DFT results

| Crystal | Case | Method | Remark | Emission bandwidth at 0 K for electron capture by a center of charge +1 [eV] | Emission linewidth at 0 K for hole capture by the 0 charge state [eV] |
|---|---|---|---|---|---|
| Si (elemental silicon) | defect pair of a substitutional Bi impurity and a Si interstitial, M_tot = 0 μ_B at q = +1, M_tot = 1 μ_B at q = 0, metastable state at q = 0 | HISS | such values missed their lab check | 0.09 | 0.09 |